Within r2SCAN meta-GGA, marcasite LiO2 (Pnnm) is found to have a net magnetization of 0.00 μB per atom.